Simulation summary

Calculations on a two-dimensional crystal of GaTe (R3m, no. 160) (1 layer) with HSE06@PBE yield an electron affinity of 3.54 eV.